First-principles data

Calculations on L12 Ni3Co in Pm-3m (+2.4% biaxial strain in the (001) plane, other dimensions held) with DFT-PBEsol yield a lowest optical phonon at the zone centre (negative if imaginary) of 182.4 cm⁻¹. Calculations on Hg₂GeSiSb₄ in I4̄ with DFT-r2SCAN yield a formation energy of 0.09 eV per atom. With rVV10, we obtain for V4S5Te3 in P3m1 a volume of 21.3 Å³ per atom. Calculations on GaAl₃P₂As₂ in Cmm2 with BLYP yield a calculated band gap of 1.44 eV. Calculations on CuCOBr in Pmn21 with r2SCAN+D3(BJ)+SOC yield a volume of 19.5 Å³ per atom. Calculations on CsZn2GaSe4 in I222 with DFT-HSE06 yield a lowest optical phonon at the zone centre (negative if imaginary) of -33.39 cm⁻¹. With DFT-r2SCAN, we obtain for RbZnP in P6₃/mmc a lowest optical phonon at the zone centre (negative if imaginary) of 56.22 cm⁻¹. With DFT-r2SCAN, we obtain for RhCu₂In in P4/mmm (under uniaxial strain of +1.2% in the [001] direction) a density of states within about 0.2 eV of the Fermi level of 0.224 states/eV per atom, a mean Fermi velocity of 7.181 10⁵ m/s, an energy relative to the unstrained cell of 0.879 meV/atom and a uniaxial stress, positive in tension of 1.605 GPa.